{"formula": "Hf4ZnGa", "sg": "#124", "case": "(101) surface, 8.1 Å film", "xc": "TASK", "work function [eV]": 3.27}
{"formula": "SrMgZn2Ga2", "sg": "#12", "xc": "r2SCAN", "density of states within about 0.4 eV of the Fermi level [states/eV per atom]": 0.365}
{"formula": "TaRuB", "sg": "#51", "case": "niobium replacing tantalum (11-fold site), 1 in 12", "xc": "r2SCAN+SOC", "remark": "doubtful: the cells may differ in a second way, such as a distortion that only some of them made, so their differences needn't come from the stated change", "density of states within about 0.4 eV of the Fermi level [states/eV per atom]": 0.457}
{"formula": "La3Zn2", "sg": "#139", "case": "(101) surface, 7.3 Å film", "xc": "HSE06", "calculated band gap [eV]": 0.00}